Computed values

BEEF-vdW predicts that the (110) surface of Al2 Co3 Ti5 in P4/mmm, tetragonal (slab thickness = 6.1 Å) (remark: doubtful: it includes the strain energy of another functional's geometry) has a specific surface energy of 1.85 J/m².
r²SCAN gives Nb1 P4 Ta3 in Imm2, orthorhombic a DOS within ~0.4 eV of E_F of 0.197 states/eV per atom.
r²SCAN predicts that Ni6 Pd1 Pt2 in P4₂/mnm, tetragonal has a lowest Γ-point phonon frequency excluding acoustic modes (imaginary reported as negative) of 67.45 cm⁻¹.
r²SCAN gives the (100) surface of Ir3 W1 in Pmmn, orthorhombic (slab thickness = 8.7 Å) a specific surface energy of 2.82 J/m².
HSE06 gives the (110) surface of Br4 Cl2 Ti1 Tl2 in C2/m, monoclinic (slab thickness = 11.5 Å) an average nearest-neighbour interatomic distance of 2.626 Å, a slab thickness d between the centres of the outermost atoms of 9.124 Å and a minimum interatomic distance of 2.283 Å.
PBEsol gives N substituting for O (site 1 of 3) in ZnSiO3 in R3m (4.76% N) a net μ_spin per cell of 0.999 μ_B and a maximum site-projected spin moment of 0.462 μ_B.
r2SCAN+SOC predicts that the (010) surface of Ca1 Pt1 Si1 in Pnma, orthorhombic (slab thickness = 6.5 Å) has an electron work function of 3.36 eV.
r²SCAN gives a neutral Al interstitial in Ba3AlN3 in P63/m (42-atom cell, from the pure elements) an E_form of -0.18 eV.
SOGGA gives substitutional Hf on the Ti site (Hf_Ti) in Ti1 V7 in R-3m, rhombohedral (site fraction 1/4) a DOS within ~0.4 eV of E_F of 1.639 states/eV per atom.
PET-OMat-S (machine-learned potential) gives Ba1 H4 Sb4 Sr3 in P1, triclinic a cell volume per atom of 26.8 Å³/atom.
HSE12s gives Pt7Ag2 in P-31m a DOS within ~0.4 eV of E_F of 0.710 states/eV per atom.
r²SCAN predicts that the (10-11) surface of Ta6 V7 in R-3m, rhombohedral (slab thickness = 12.8 Å) has a specific surface energy of 2.89 J/m².
r²SCAN predicts that Co1 Rh4 in R-3m, rhombohedral (remark: doubtful) has a lowest Γ-point phonon frequency excluding acoustic modes (imaginary reported as negative) of 57.29 cm⁻¹.
SevenNet-0 (machine-learned potential) predicts that Bi2 Ca1 Nb1 O8 in Cmmm, orthorhombic has a cell volume per atom of 14.4 Å³/atom.
r²SCAN gives the (100) surface of Cu1 Ge1 Hf1 Si1 in P4/nmm, tetragonal (slab thickness = 11.1 Å) an electron work function of 4.46 eV.
DD-PBE0 gives a neutral Ga vacancy (site 1 of 3) in InGa3Al3N7 in R3m (42-atom cell) a calculated maximum gap around the Fermi energy of 0.998 eV, a calculated HOMO-LUMO energy gap ΔE_HL of 0.642 eV, a net μ_spin per cell of 3 μ_B and a maximum site-projected spin moment of 0.615 μ_B.
r²SCAN predicts that a neutral V vacancy (site 1 of 5) in V11Ir in C2/m (24-atom cell) has a mean radial displacement of the defect's first coordination shell (positive outward) of -0.097 Å and a largest displacement of a host atom of 0.104 Å.
r²SCAN predicts that the (001) surface of Hf1 Mo8 Nb2 in C2/m, monoclinic (slab thickness = 20.6 Å) has an electron work function of 3.70 eV.
r2SCAN+SOC gives C1 N1 Se2 Y4 in P2/m, monoclinic a DOS within ~0.4 eV of E_F of 0.247 states/eV per atom.
PBEsol predicts that the (11-20) surface of Cd2 Hg1 Se5 Zn2 in R3m, rhombohedral (slab thickness = 8.3 Å) has an EA of 4.36 eV.
sX-LDA predicts that substitutional I on the Br site (IBr) in a sheet of C₃NH₅Br (16.7% I doping) (remark: doubtful: the cell isn't fully relaxed) has an EA of 2.78 eV.
PBEsol gives the (11-20) surface of As1 Au1 Ca1 in P6₃mc, hexagonal (slab thickness = 6.6 Å) a specific surface energy of 0.80 J/m².
PBEsol predicts that Sr2Cu in I4/mcm has a lowest Γ-point phonon frequency excluding acoustic modes (imaginary reported as negative) of -46.01 cm⁻¹.
PBEsol predicts that a neutral N interstitial in MgHf4Zr5 in P4/mmm (40-atom cell, from the pure elements) has an E_form of -4.03 eV.